First-principles data

DFT (r2SCAN) run on gold (Au) (Fm-3m), fluorine interstitial defect (F_i), p(HF) = p(H2) = 1 bar, assuming no compound formation (remark: not checked against measurements) finished: log10 of the solubility in F atoms per host atom (100 °C) = -38.8, log10 of the solubility in F atoms per host atom (400 °C) = -23.3, log10 of the solubility in F atoms per host atom (800 °C) = -16.0
r2SCAN+rVV10 run on AlN(10-10) surface with each top-layer Al capped by one NH2 and each top-layer N by one H, band of the Al-N stretch of NH2 bonded to Al (mixed with the motion of the slab's own bonds; rock of NH2 bonded to Al; 5 modes per cell) at the reacting site after the step N-H* + HfCl4 → N-HfCl3* + HCl, lateral cell size 0.9 nm² (remark: noisy force constants; the product may have lower forms) finished: harmonic wavenumber of the band's lowest mode = 720 cm-1, harmonic wavenumber of the band's highest mode = 770 cm-1, harmonic wavenumber (as seen by a field normal to the surface) = 762 cm-1, harmonic wavenumber (as seen by a field parallel to the surface) = 744 cm-1
HSE06 at r2SCAN's lattice run on 4H-carborundum, silicon–silicon complex (Si_C–Si_C), 4H polytype, charge +1, Cs symmetry, local vibrational mode: the highest of 3, in a phonon gap (remark: its lab check passed, but had no case like this) finished: harmonic wavenumber = 677 cm-1
RPBE//rev-vdW-DF2 run on reaction Ti(CH3)2Cp2* → Ti(CH3)Cp2* + CH3* on Si/Ti-terminated C54-TiSi2(131) (axes a < b < c) (remark: this method puts whole depositions too far uphill; an adsorbate's ring lies on the surface, and has nearly left its metal) finished: reaction energy (each species adsorbed separately) = -0.49 eV
r2SCAN+rVV10 run on NbN/Al0.86Sc0.14N/NbN stack in short circuit ((0001)-oriented wurtzite film, Nb-terminated (111) electrodes), 8-cation-plane alloy slab with ordered zigzag chains of the minor cation, NbN in the NaCl structure epitaxially strained to the slab, atomically abrupt contacts, no domain walls (remark: this method missed its lab check; includes any change in the interface's bonding) finished: change in the electron barrier on polarization switching (pointing away from the electrode minus toward it) = -1.04 eV, effective screening length = -0.035 Å
HSE06 ΔSCF on r2SCAN+rVV10 geometries run on amorphous HfO2 with 6.7 OH per nm², C atom (in C12H29N3Ta; bonded to 3 H and C; one of 7 alike) of the adsorbed product of the step O-H* + Ta(NtBu)(NEt2)3 → O-Ta(NtBu)(NEt2)2* + HNEt2, coverage 0.84 per nm² (remark: its lab check passed, but had no case like this; one small patch, and a learned potential made the glass; the product may have lower forms) finished: core-level C 1s binding energy (from the vacuum level of the adsorbate-free surface, calibrated to one measured line) = 289.05 eV
ωB97X-D3(BJ) run on the reactant complex of the gas-phase protolysis AlCl3 + CH3SH → Al(CH3S)Cl2 + HCl, singlet finished: Al-Cl distance (bond that the reaction breaks) = 2.11 Å, Al-Cl Mayer bond order (bond that the reaction breaks) = 1.14, H-S distance (bond that the reaction breaks) = 1.34 Å, H-S Mayer bond order (bond that the reaction breaks) = 0.94, Al-S distance (bond that the reaction forms) = 2.39 Å, Al-S Mayer bond order (bond that the reaction forms) = 0.60
HISS run on V_N near the SiO2/GaN interface on the polar faces of GaN, 1.3 Å from the SiO2/Ga-face GaN(0001) interface (interface 1), on the GaN side (remark: one site in one model; a metastable level in HSE06; the defect moves or rebonds away from this site; includes a wider rearrangement of the stack; an unsure charge correction; the same calculation in HSE06 missed its lab check) finished: transition level above valence band of GaN (+3/+2) = 2.72 eV, transition level above valence band of GaN (+2/+1) = 2.25 eV
RPBE//rev-vdW-DF2 run on reaction MoH2Cp2* + O* → MoH2(cyclo[CCHCHCHCH])(Cp)* + OH* on Mo(111) (remark: this method puts whole depositions too far uphill; an adsorbate's ring lies on the surface, and has nearly left its metal) finished: reaction energy (each species adsorbed separately) = -0.04 eV
HSE06+D3(BJ) run on O dangling bond (backed by one Al and one H) near the interface of amorphous Al2O3 on monolayer WSe2, 0.9 Å into the amorphous Al2O3 from interface 2, total charge 0, reaction: O-H + H′2 → O-H′ + HH′ (remark: one path at one site in one model; an end point may not be fully relaxed; more than one step, with one saddle converged; not checked against measurements) finished: energy of the transition state relative to the neutral passivated site alone and H2 in the gas = 1.97 eV
rev-vdW-DF2 run on amorphous SiO2 surface model (OH coverage = 4.1 nm⁻²), band of the bend of OH bonded to Si (the highest in wavenumber of 3 such; one mode per cell) at the reacting site before the step O-H* + SiMe3(OMe) → O-SiMe2(OMe)* + CH4, lateral cell size 1.5 nm² (remark: such values missed their lab check in r2SCAN+rVV10; one small patch, and a learned potential made the glass) finished: harmonic wavenumber = 1074 cm-1
DFT (r2SCAN) run on zinc-blende InP (F-43m), Cd on In's site next to O on P's site, charge 0, atom: P with 3 In at 2.53 to 2.56 Å and 1 Cd at 2.54 Å, 2.5 Å from the defect (remark: HSE06 may give another structure) finished: Bader charge of P (ground state) = -0.82 e, change in the Bader charge of P (from the perfect crystal) = 0.00 e